{"formula": "SbSO4F3(001) slab", "sg": "#19", "xc": "DFT-r2SCAN", "r²SCAN adsorption energy of NH3 [eV]": -1.92}
{"formula": "ordered Ga0.25Al0.75As(102) slab", "sg": "#121", "xc": "DFT-r2SCAN", "r²SCAN adsorption energy of NH3 [eV]": -1.65}